Computed values

At the ωB97M-V/SMD//B3LYP-D4 with 12 explicit outer waters level, the loss of H⁺ and 2 H2O from [Hf(C3H2O4)(OH)2(H2O)4] to form [Hf(C3H2O4)(OH)3(H2O)]⁻ in water (ligand, in any protonation state: malonate) (remark: this method missed its lab check; the method's mean absolute error on like measurements is 1.6 log units) shows a pKa (25 °C) of 4.4 and a standard-state reaction Gibbs free energy (25 °C) of 25.1 kJ mol⁻¹. According to PBE0-D3(BJ)/SMD//B3LYP-D4 with no outer waters and a literature proton hydration energy, the aqueous equilibrium HF ⇌ F⁻ + H⁺ (remark: the same calculation in ωB97M-V/SMD missed its lab check; the method's mean absolute error on like measurements is 3.8 log units) has a pKa (25 °C) of 14.1. At the ωB97M-V/SMD//B3LYP-D4 with no outer waters and a literature proton hydration energy level, the aqueous equilibrium C4H7NO4 ⇌ C4H6NO4⁻ + H⁺ (ligand, in any protonation state: L-aspartate) (remark: this method missed its lab check; the method's mean absolute error on like measurements is 3.0 log units) shows a pKa (25 °C) of 4.7 and a standard-state reaction Gibbs free energy (25 °C) of 27.0 kJ mol⁻¹. According to DLPNO-CCSD(T)/CBS//B3LYP-D4 plus ωB97M-V/SMD solvation with no outer waters and a literature proton hydration energy, the dissociation of aqueous [Pd(C3H4N2)(H2O)3]²⁺ into [Pd(C3H4N2)(OH)(H2O)2]⁺ and H⁺ (ligand, in any protonation state: pyrazole) (remark: the same calculation in ωB97M-V/SMD missed its lab check; the method's mean absolute error on like measurements is 4.4 log units) has a pKa (25 °C) of -1.5. According to r2SCAN-D4/SMD//B3LYP-D4 with no outer waters and a literature proton hydration energy, the dissociation of aqueous [V(OH)(H2O)5]²⁺ into [V(OH)2(H2O)4]⁺ and H⁺ (remark: the same calculation in ωB97M-V/SMD missed its lab check; the method's mean absolute error on like measurements is 4.0 log units) has a pKa (25 °C) of 0.5. According to ωB97M-V/SMD//B3LYP-D4 with no outer waters and a literature proton hydration energy, the dissociation of aqueous [CoCl(H2O)5]²⁺ into [CoCl(OH)(H2O)4]⁺ and H⁺ (remark: this method missed its lab check; the method's mean absolute error on like measurements is 4.1 log units; a closed shell was kept, though an open one is lower; a species may have a lower form) has a pKa (25 °C) of -3.5 and a standard-state reaction Gibbs free energy (25 °C) of -20.1 kJ mol⁻¹. At the ωB97M-V/SMD//B3LYP-D4 with 12 explicit outer waters level, the acid dissociation [MoOF3(OH)(H2O)] ⇌ [MoO2F3(H2O)]⁻ + H⁺ in water (remark: this method missed its lab check; the method's mean absolute error on like measurements is 1.6 log units; a species often fell apart among outer waters) shows a pKa (25 °C) of -9.2 and a standard-state reaction Gibbs free energy (25 °C) of -52.6 kJ mol⁻¹. At the PBE0-D3(BJ)/SMD//B3LYP-D4 with no outer waters and a literature proton hydration energy level, the aqueous equilibrium [Ni(H2O)6]³⁺ ⇌ [Ni(OH)(H2O)5]²⁺ + H⁺ (remark: the same calculation in ωB97M-V/SMD missed its lab check; the method's mean absolute error on like measurements is 4.1 log units; a ligand is largely a radical, so the oxidation state is only formal) shows a pKa (25 °C) of -17.1. At the ωB97M-V/SMD//B3LYP-D4 with 12 explicit outer waters plus a DLPNO-CCSD(T) correction found without them level, the acid dissociation [MoO2(C3H3O4)(OH)(H2O)] ⇌ [MoO2(C3H2O4)(OH)(H2O)]⁻ + H⁺ in water (ligand, in any protonation state: malonate) (remark: the same calculation in ωB97M-V/SMD missed its lab check; the method's mean absolute error on like measurements is 1.9 log units) shows a pKa (25 °C) of 0.7. At the r2SCAN-D4/SMD//B3LYP-D4 with no outer waters and a literature proton hydration energy level, the aqueous reaction of [GeF3(OH)2]⁻ with H2O to give [GeF3(OH)3]²⁻ and H⁺ (remark: the same calculation in ωB97M-V/SMD missed its lab check; the method's mean absolute error on like measurements is 4.0 log units) shows a pKa (25 °C) of 12.8. At the LC-ωPBE-D3(BJ)/SMD//B3LYP-D4 with no outer waters and a literature proton hydration energy level, the aqueous equilibrium [Cu(OH)(H2O)5]⁺ ⇌ [Cu(OH)2(H2O)3] + H2O + H⁺ (remark: the same calculation in ωB97M-V/SMD missed its lab check; the method's mean absolute error on like measurements is 4.1 log units) shows a pKa (25 °C) of 8.7. According to ωB97M-V/C-PCM//B3LYP-D4 with no outer waters and a literature proton hydration energy, the aqueous reaction of [Ge(OH)5]⁻ with H2O to give [Ge(OH)6]²⁻ and H⁺ (remark: the same calculation in ωB97M-V/SMD missed its lab check) has a pKa (25 °C) of 24.6. At the ωB97M-V/C-PCM//B3LYP-D4 with no outer waters and a literature proton hydration energy level, the ionic dissociation of C2H4N4 in liquid H2O yielding C2H3N4⁻ + H⁺ (ligand, in any protonation state: 3-amino-1,2,4-triazole) (remark: the same calculation in ωB97M-V/SMD missed its lab check) shows a pKa (25 °C) of 14.4. At the PBE0-D3(BJ)/SMD//B3LYP-D4 with 12 explicit outer waters level, the acid dissociation [NbOF(OH)2(H2O)2] ⇌ [NbOF(OH)3(H2O)]⁻ + H⁺ in water (remark: the same calculation in ωB97M-V/SMD missed its lab check; the method's mean absolute error on like measurements is 2.2 log units) shows a pKa (25 °C) of 6.9. According to ωB97M-V/SMD//B3LYP-D4 with no outer waters and a literature proton hydration energy, the aqueous-phase deprotonation [Fe(C3H4N2)(H2O)5]³⁺ → [Fe(C3H4N2)(OH)(H2O)4]²⁺ + H⁺ (ligand, in any protonation state: pyrazole) (remark: this method missed its lab check; the method's mean absolute error on like measurements is 4.1 log units) has a pKa (25 °C) of -7.9 and a standard-state reaction Gibbs free energy (25 °C) of -44.9 kJ mol⁻¹. According to LC-ωPBE-D3(BJ)/SMD//B3LYP-D4 with no outer waters and a literature proton hydration energy, the aqueous-phase deprotonation [In(C3H4N2)(H2O)5]³⁺ → [In(C3H4N2)(OH)(H2O)4]²⁺ + H⁺ (ligand, in any protonation state: pyrazole) (remark: the same calculation in ωB97M-V/SMD missed its lab check; the method's mean absolute error on like measurements is 4.1 log units; a structure keeps a stray imaginary mode) has a pKa (25 °C) of 0.5. At the LC-ωPBE-D3(BJ)/SMD//B3LYP-D4 with no outer waters and a literature proton hydration energy level, the reaction [CoCl2(H2O)4](aq) ⇌ [CoCl2(OH)(H2O)2]⁻(aq) + H2O + H⁺(aq) (remark: the same calculation in ωB97M-V/SMD missed its lab check; the method's mean absolute error on like measurements is 4.1 log units) shows a pKa (25 °C) of 10.2. At the PBE0-D3(BJ)/SMD//B3LYP-D4 with 12 explicit outer waters level, the dissociation of aqueous [Al(C3H3O4)(H2O)4]²⁺ into [Al(C3H2O4)(H2O)4]⁺ and H⁺ (ligand, in any protonation state: malonate) (remark: the same calculation in ωB97M-V/SMD missed its lab check; the method's mean absolute error on like measurements is 2.2 log units) shows a pKa (25 °C) of -3.3. At the ωB97M-V/SMD//B3LYP-D4 with no outer waters and a literature proton hydration energy level, the aqueous-phase deprotonation [Co(NH3)3(H2O)3]³⁺ → [Co(NH3)3(OH)(H2O)2]²⁺ + H⁺ (remark: this method missed its lab check; the method's mean absolute error on like measurements is 4.1 log units; a species may have a lower form) shows a pKa (25 °C) of -1.4 and a standard-state reaction Gibbs free energy (25 °C) of -8.1 kJ mol⁻¹. According to ωB97M-V/SMD//B3LYP-D4 with no outer waters and a literature proton hydration energy, the reaction [Ir(OH)5(H2O)]⁻(aq) ⇌ [Ir(OH)6]²⁻(aq) + H⁺(aq) (remark: this method missed its lab check; the method's mean absolute error on like measurements is 4.1 log units) has a pKa (25 °C) of 10.0 and a standard-state reaction Gibbs free energy (25 °C) of 56.9 kJ mol⁻¹. According to ωB97M-V/SMD//B3LYP-D4 with 12 explicit outer waters, the dissociation of aqueous [IrCl(H2O)5]²⁺ into [IrCl(OH)(H2O)4]⁺ and H⁺ (remark: this method missed its lab check; the method's mean absolute error on like measurements is 1.6 log units) has a pKa (25 °C) of 3.8 and a standard-state reaction Gibbs free energy (25 °C) of 21.7 kJ mol⁻¹. At the r2SCAN-D4/SMD//B3LYP-D4 with no outer waters and a literature proton hydration energy level, the aqueous equilibrium C2H4N3⁺ ⇌ C2H3N3 + H⁺ (ligand, in any protonation state: 1,2,4-triazole) (remark: the same calculation in ωB97M-V/SMD missed its lab check; the method's mean absolute error on like measurements is 3.4 log units) shows a pKa (25 °C) of 0.2. According to ωB97M-V/SMD//B3LYP-D4 with 12 explicit outer waters, the acid dissociation [Ru(HO2)(OH)3(H2O)2] ⇌ [Ru(HO2)(OH)4(H2O)]⁻ + H⁺ in water (ligand, in any protonation state: peroxide) (remark: this method missed its lab check; the method's mean absolute error on like measurements is 1.6 log units) has a pKa (25 °C) of 6.0 and a standard-state reaction Gibbs free energy (25 °C) of 34.3 kJ mol⁻¹. At the PBE0-D3(BJ)/SMD//B3LYP-D4 with no outer waters and a literature proton hydration energy level, the aqueous-phase deprotonation [Ga(H2O)6]³⁺ → [Ga(OH)(H2O)5]²⁺ + H⁺ (remark: the same calculation in ωB97M-V/SMD missed its lab check; the method's mean absolute error on like measurements is 4.1 log units) shows a pKa (25 °C) of -2.1. At the PBE0-D3(BJ)/SMD//B3LYP-D4 with no outer waters and a literature proton hydration energy level, [RuO2(H2O)4]²⁺ = [RuO2(OH)(H2O)2]⁺ + H2O + H⁺ (aqueous) (remark: the same calculation in ωB97M-V/SMD missed its lab check; the method's mean absolute error on like measurements is 4.1 log units; a closed shell was kept, though an open one is lower) shows a pKa (25 °C) of -11.4. According to DLPNO-CCSD(T)/CBS//B3LYP-D4 plus ωB97M-V/SMD solvation with no outer waters and a literature proton hydration energy, the aqueous equilibrium [Bi(NH3)2(H2O)6]³⁺ ⇌ [Bi(NH3)2(OH)(H2O)3]²⁺ + 2 H2O + H⁺ (remark: the same calculation in ωB97M-V/SMD missed its lab check; the method's mean absolute error on like measurements is 4.4 log units) has a pKa (25 °C) of -5.5. According to LC-ωPBE-D3(BJ)/SMD//B3LYP-D4 with no outer waters and a literature proton hydration energy, the aqueous equilibrium [CoF(H2O)5]²⁺ ⇌ [CoF(OH)(H2O)4]⁺ + H⁺ (remark: the same calculation in ωB97M-V/SMD missed its lab check; the method's mean absolute error on like measurements is 4.1 log units) has a pKa (25 °C) of -1.9. According to ωB97M-V/SMD//B3LYP-D4 with 12 explicit outer waters plus a DLPNO-CCSD(T) correction found without them, the aqueous-phase deprotonation [Ti(OH)(H2O)5]³⁺ → [TiO(H2O)5]²⁺ + H⁺ (remark: the same calculation in ωB97M-V/SMD missed its lab check; the method's mean absolute error on like measurements is 1.9 log units) has a pKa (25 °C) of -9.6. At the r2SCAN-D4/SMD//B3LYP-D4 with 12 explicit outer waters level, the reaction [Zn(CH2N5)(H2O)5]⁺ ⇌ [Zn(CH2N5)(OH)(H2O)2] + 2 H2O + H⁺ in aqueous solution (ligand, in any protonation state: 5-aminotetrazolate) (remark: the same calculation in ωB97M-V/SMD missed its lab check; the method's mean absolute error on like measurements is 2.6 log units) shows a pKa (25 °C) of 6.2. At the ωB97M-V/SMD//B3LYP-D4 with no outer waters and a literature proton hydration energy level, the reaction [GeCl4(OH)(H2O)]⁻(aq) ⇌ [GeCl4(OH)2]²⁻(aq) + H⁺(aq) (remark: this method missed its lab check; the method's mean absolute error on like measurements is 4.1 log units) shows a pKa (25 °C) of 2.8 and a standard-state reaction Gibbs free energy (25 °C) of 15.8 kJ mol⁻¹. At the PBE0-D3(BJ)/SMD//B3LYP-D4 with no outer waters and a literature proton hydration energy level, the reaction [VO2Cl(OH)]⁻(aq) ⇌ [VO3Cl]²⁻(aq) + H⁺(aq) (remark: the same calculation in ωB97M-V/SMD missed its lab check; the method's mean absolute error on like measurements is 4.1 log units) shows a pKa (25 °C) of 13.4. At the PBE0-D3(BJ)/SMD//B3LYP-D4 with 12 explicit outer waters level, the dissociation step [Au(OH)2(H2O)2]⁺ = [Au(OH)3(H2O)] + H⁺ (aqueous) (remark: the same calculation in ωB97M-V/SMD missed its lab check; the method's mean absolute error on like measurements is 2.2 log units) shows a pKa (25 °C) of 1.5.